Computed values

Y3Pd2Al (P4/mmm), (110) surface, 7.3 Å film by MS-B86bl (remark: doubtful: it includes the strain energy of another functional's geometry) -> surface energy 1.07 J/m2
CoAl2TeO8 (Cmmm, orthorhombic), (010)-oriented surface, 9.5 Å thin film by HSE06 (remark: doubtful: it includes the strain energy of another functional's geometry) -> surface energy 0.61 J/m2
Sn2Se3 (tin sesquiselenide) (Pnma, orthorhombic), (010)-oriented surface, 6.0 Å thin film by r2SCAN -> surface energy 0.34 J/m2
WCrB (Pnma), (001) surface, 10.6 Å film by r²SCAN+rVV10 -> surface energy 4.12 J/m2
mitrofanovite Pt3Te4 (R-3m, rhombohedral), (11-20)-oriented surface, 6.0 Å thin film by r2SCAN -> surface energy 0.93 J/m2
Ba2Ca7 (P-31m, trigonal), (10-11)-oriented surface, 10.1 Å thin film by PBEsol -> surface energy 0.51 J/m2
CoCu2Al2 (I4mm, tetragonal), (110)-oriented surface, 4.2 Å thin film by r2SCAN -> surface energy 1.37 J/m2
Pt6Zn8Al (R-3, rhombohedral), (0001)-oriented surface, 10.3 Å thin film by PBEsol -> surface energy 1.32 J/m2
zinc-blende beryllium polonide, (110)-oriented surface, 8.2 Å thin film by r2SCAN -> surface energy 0.35 J/m2
LaAsP (P21/c), (110) surface, 10.1 Å film by PBEsol -> surface energy 1.11 J/m2
Ti2Rh4Ni2B (I4/mmm, tetragonal), (101)-oriented surface, 13.2 Å thin film by r2SCAN -> surface energy 2.37 J/m2
V2MoAu (P4/nmm, tetragonal), (100)-oriented surface, 9.2 Å thin film by r²SCAN+SOC (remark: doubtful: it includes the strain energy of another functional's geometry) -> surface energy 2.54 J/m2
Sc3Ir2Cu (Cmmm, orthorhombic), (100)-oriented surface, 9.1 Å thin film by vdW-DF3-opt2 (remark: doubtful: it includes the strain energy of another functional's geometry) -> surface energy 1.70 J/m2
CaNbO3 (Pnma, orthorhombic), (100)-oriented surface, 11.3 Å thin film by MS-PBEl (remark: doubtful: it includes the strain energy of another functional's geometry) -> surface energy 1.17 J/m2
LaCN2F (P21/m, monoclinic), (110)-oriented surface, 6.3 Å thin film by HSE06 -> surface energy 0.43 J/m2
Pd5Au4Ag2 (P-1, triclinic), (010)-oriented surface, 9.6 Å thin film by PET-MAD-S 1.6 (machine-learned potential) -> surface energy 1.36 J/m2
MoPd2 (R-3m, rhombohedral), (10-11)-oriented surface, 11.9 Å thin film by BLYP (remark: doubtful: it includes the strain energy of another functional's geometry) -> surface energy 1.22 J/m2
CaAu2GaAl (P4/nmm), (100) surface, 6.5 Å film by MACE-MPA-0 (machine-learned potential) -> surface energy 0.77 J/m2
RuPt (P-6m2, hexagonal), (11-20)-oriented surface, 4.1 Å thin film by SevenNet-l3i5 (machine-learned potential) -> surface energy 2.01 J/m2
Pt2Ni (I4/mmm, tetragonal), (100)-oriented surface, 5.4 Å thin film by MACE-MPA-0 (machine-learned potential) -> surface energy 1.89 J/m2
SrAuBi (F-43m, cubic), (110)-oriented surface, 5.0 Å thin film by LDA (remark: doubtful: it includes the strain energy of another functional's geometry) -> surface energy 0.80 J/m2
YSc2Al6 (P6/mmm), (10-10) surface, 6.7 Å film by SG4 (remark: doubtful: it includes the strain energy of another functional's geometry) -> surface energy 1.49 J/m2
Na2CrO4 (disodium chromate) (I-42m, tetragonal), (100)-oriented surface, 5.5 Å thin film by PET-OMat-S (machine-learned potential) -> surface energy 0.24 J/m2
CrAsSe (P213, cubic), (001)-oriented surface, 12.1 Å thin film by PBEsol -> surface energy 0.91 J/m2